First-principles data

carborundum (SiC) (space group P6₃mc), Si on C's site at the Si core of the Frank partial of vacancy type, 4H polytype, b = 1/4[0001], line direction ⟨11-20⟩, fault plane (0001), lowest-energy core found, one defect every 12.3 Å along the line
functional: r2SCAN
remark: not checked against measurements
bulk defect level (+1/0) above E_v: 0.07 eV

gallium monophosphide (GaP) (space group F-43m), Ga vacancy at the Ga core of the Lomer edge dislocation, Burgers vector 1/2⟨110⟩, line along ⟨110⟩, glide plane (001), core structure: 5/7 ring, one defect per 15.4 Å of line
functional: r2SCAN
remark: not checked against measurements; the crystal between the cell's cores is strongly sheared; a neighbour fills the vacancy at the core or in the bulk
bulk defect level (+3/+1) above E_v: 0.11 eV
bulk defect level (+1/-2) above E_v: 0.65 eV
bulk defect level (-2/-3) above E_v: 0.90 eV